Calculated properties

Within GGA-PBEsol, the Nb(C) defect in carbon (C) (space group Fd-3m, no. 227) (charge state +1, Nb relaxed off-center) (remark: from a small supercell, whose images affect the defect strongly) is found to have a distance r(Nb–C) to the 3 nearest C atoms adjacent to Nb or to its site before relaxation of 1.83 Å, a Nb–C bond-stretching force constant k (3 closest C among the neighbours of Nb and of its original site) of 36.6 eV/Å², a distance r(Nb–C) to the 4th nearest C (counting atoms neighbouring Nb or its site before relaxation) of 2.12 Å and a Nb–C stretching force constant for the 4th nearest C among the neighbors of Nb and of its initial site of 13.3 eV/Å².